Crystal	Functional	Remark	Adsorption energy relative to the free atom (negative = bound) [eV]
individual Au atom on the (111) surface of Cu	PBEsol	the same calculation in r2SCAN+rVV10 missed its lab check on metal adatoms	-3.322